Simulation summary

## gaseous SiCl3(hfac)⁻, doublet, anion of: trichloro(hexafluoroacetylacetonato)silane
ωB97X-D3(BJ) results
Hirshfeld spin population on the CF3C(O)CHC(O)CF3 ligand: 0.97